DFT results

compound	symmetry	system	method	remark	total magnetic moment per atom [Bohr magnetons per atom]
CoIr2Ru3	P-3m1, #164	(10-10)-oriented surface, film thickness 4.6 Å	LDA	-	0.32
Co7Nb2	C2/m, #12	(001)-oriented surface, film thickness 17.5 Å	BEEF-vdW	-	0.74
Ga3Mn2Ti	Cmmm, #65	(100)-oriented surface, film thickness 7.6 Å	PBEsol	doubtful	0.77
AsFe2Ni	I4/mmm, #139	-	LDA	-	1.41
PbFCl-type FNdS	-	-	PBEsol+SOC	-	0.99
RhCoNiAl3	P3m1	-	PBEsol	-	0.10
Bi3CoMn2S6	C2/m, #12	-	HISS	-	0.70
Cu2O8Ru3	C2/m, #12	(100)-oriented surface, film thickness 4.7 Å	LDA	-	0.06
CoPt5	P-62m, #189	(10-10)-oriented surface, film thickness 4.1 Å	r2SCAN	-	0.84
CuFeSb	-	(100) film, roughly 8 angstroms thick	HSE06	-	1.02
CoNi2Pd	I-4m2, #119	(100)-oriented surface, film thickness 8.9 Å	r2SCAN	-	0.95
FeCo2Pt	I-4m2	(100) surface, 7.2 Å film	HISS	-	1.91
sodium trifluorocuprate (NaCuF3)	Pnma, #62	(001)-oriented surface, film thickness 5.4 Å	r2SCAN+D4	-	0.20
CrO4Pd	Cmmm, #65	(010)-oriented surface, film thickness 9.5 Å	r2SCAN	-	0.18
Hf2S8SnV	P2/m, #10	-	HISS	-	0.08
Fe2Ge	-	(10-10) film, thickness ~11 Å, Ni replacing the outermost Fe atoms	r2SCAN	-	1.35
FeCoPt4Ni4	P4mm	-	HISS	-	1.11
Ru4Rh3Ni	P-6m2	(11-20) surface, 4.0 Å film	PBEsol	-	0.13
NpO2	Fm-3m	-	HSE06	-	1.00
NbW3Co8	P-4m2	-	HSE06	-	1.59
IrNiPd4	Amm2	-	MS-PBEl	-	0.37
FePt2W	P4/mmm, #123	-	HSEsol	-	0.89
CoC4N2H4Cl2	Cmmm	sheet, 2 layers	r2SCAN+rVV10	-	0.23
RuCo2Ni2Al5	P4mm	-	PBEsol	-	0.03
Co4FeNi7	P-1, #2	(001)-oriented surface, film thickness 18.0 Å	r2SCAN	-	1.27
AgAl3Co2	P4/mmm, #123	(110)-oriented surface, film thickness 4.0 Å	HSE06	-	0.54
Al3Ga9Mn4	P2/m, #10	-	MVS	-	0.25
Al12Cr	Im-3, #204	(001)-oriented surface, film thickness 7.5 Å	PBEsol	-	0.06
MnN3SrZr	P21/m, #11	(010)-oriented surface, film thickness 9.9 Å	HISS	-	0.39
MnCo3	P-6m2	(11-20) surface, 4.9 Å film	HSE06	doubtful: the cells may differ in a second way, such as a distortion that only some of them made, so their differences needn't come from the stated change	2.43
BiFeO4	Cmmm, #65	-	HSE06	-	0.83
Gd2InPd2	P4/mbm, #127	-	HSE06	-	2.92